Calculated properties

tetragonal LaMo2Si2C (space group P4/mmm, No. 123) was studied in hybrid DFT (HSE06), where its stiffness matrix element C33 equals 313.6 GPa, its stiffness matrix element C44 equals 103.9 GPa and its VRH Poisson's ratio equals 0.234. The (101) face of tetragonal Ir3Ge (space group I4/mcm, No. 140) (slab thickness = 8.8 Å) was studied in PET-OMat-S (machine-learned potential), where its γ_surf equals 1.7 J m-2. MgZn2Hg2S3Se2 (space group C2) was studied in hybrid DFT (HSE06), where its formation energy per atom equals -0.7 eV/atom. Within r²SCAN+D3(BJ), an isolated sheet of trigonal MgMn2O8 (space group P-3m1, No. 164) (3-layer slab) (remark: doubtful) is found to have a m_e* of 3.82 mₑ. Within DFT-PBEsol, monoclinic In5AsSb4 (space group C2/m, No. 12) is found to have a density of electronic states g(E) within roughly 0.4 eV on either side of the Fermi level of 0.561 states/eV per atom. Within BEEF-vdW, In substituting for Ga in CaRh2GaSi (space group I4mm) (1 in 5) is found to have a density of electronic states g(E) within roughly 0.4 eV on either side of the Fermi level of 0.418 states/eV per atom. The (11-20) surface of W2RuIr4Cu (space group P3m1) (6.8 Å film) was studied in hybrid DFT (HSE06) (remark: doubtful: it includes the strain energy of another functional's geometry), where its γ_surf equals 3.3 J m-2. Within AM05, orthorhombic Ca2SnO4 (space group Pbam, No. 55) is found to have a calculated largest E_g near the Fermi energy of 2.967 eV and a calculated energy separation between the highest filled and lowest empty states of 2.967 eV. As measured, it has a band gap of 5.05 eV. Fe2Ni9Zn (space group P4/mmm) was studied in DFT-PBEsol, where its density of electronic states g(E) within roughly 0.4 eV on either side of the Fermi level equals 0.841 states/eV per atom, its near-E_F spin polarization equals -44.30 % and its maximum site-projected spin moment equals 2.780 μ_B. B replacing N (B_N) (site 7 of 7) in rhombohedral HfZr2Ti4N7 (space group R3m, No. 160) (x_B = 14.3%) was studied in DFT-PBEsol, where its density of electronic states g(E) within roughly 0.4 eV on either side of the Fermi level equals 0.379 states/eV per atom. A neutral Ta-site vacancy (V_Ta) in trigonal TaWMo2N4 (space group P-3m1, No. 164) (supercell of 32 atoms) was studied in DFT (r2SCAN), where its mean outward relaxation of the nearest neighbours around the defect equals 0.011 angstrom and its maximum host-atom displacement equals 0.090 angstrom. The (100) surface of IrRh3 (space group I4/mmm) (3.8 Å film) was studied in rev-vdW-DF2, where its density of electronic states g(E) within roughly 0.2 eV on either side of the Fermi level equals 1.996 states/eV per atom. trigonal RhCo (space group P-3m1, No. 164) was studied in PET-OMat-S (machine-learned potential), where its Voigt–Reuss–Hill shear modulus equals 115.6 GPa, its aggregate Young's modulus Y (VRH) equals 294.2 GPa, its stiffness matrix element C11 equals 405.4 GPa, its stiffness matrix element C12 equals 137.5 GPa, its stiffness matrix element C13 equals 111.7 GPa and its stiffness matrix element C33 equals 403.0 GPa. tetragonal CdZn4SSe4 (space group I-4m2, No. 119) was studied in PET-MAD-S 1.6 (machine-learned potential), where its Voigt–Reuss–Hill shear modulus equals 26.30 GPa, its aggregate Young's modulus Y (VRH) equals 68.91 GPa, its stiffness matrix element C11 equals 102.2 GPa, its stiffness matrix element C12 equals 28.14 GPa, its stiffness matrix element C13 equals 49.71 GPa and its stiffness matrix element C33 equals 85.11 GPa. The (100) surface of Sc2BiO (space group P4/nmm) (10.5 Å film) was studied in mBEEF, where its WF equals 3.4 eV. Within DFT (r2SCAN), P replacing S (P_S) (site 2 of 2) in monoclinic Sr5S4Se (space group C2/m, No. 12) (site fraction 1/12) is found to have a calculated largest E_g near the Fermi energy of 1.683 eV and a calculated energy separation between the highest filled and lowest empty states of 0.663 eV.